Ga2Ta3 [No. 127], (100) surface, 3.4 Å thin film by PET-MAD-S 1.6 (machine-learned potential) → surface formation energy 2.70 J/m^2
WC-type NbN, (11-20) surface, 7.3 Å thin film by PET-OMAD-S (machine-learned potential) → surface formation energy 2.84 J/m^2
AlBN2 [No. 156], (11-20) surface, 8.6 Å thin film by DFT-LDA (remark: doubtful: it includes the strain energy of another functional's geometry) → surface formation energy 1.23 J/m^2
In2O3 [No. 12], (100) surface, 6.4 Å thin film by DFT (PBE) → surface formation energy 0.49 J/m^2
C40 TaSi2, (0001) surface, 8.7 Å thin film by DFT (PBE) (remark: doubtful: it includes the strain energy of another functional's geometry) → surface formation energy 2.30 J/m^2
AlInSb2 [No. 160], (11-20) surface, 6.8 Å thin film by PET-OMAD-S+D3(BJ) (machine-learned potential) → surface formation energy 0.74 J/m^2
LiCsTeO4 [No. 82], (100) surface, 9.1 Å thin film by PBE+D3(BJ) (remark: doubtful: it includes the strain energy of another functional's geometry) → surface formation energy 0.37 J/m^2
L12 AlZr3, (111) surface, 7.6 Å thin film by MACE-MPA-0 (machine-learned potential) → surface formation energy 1.54 J/m^2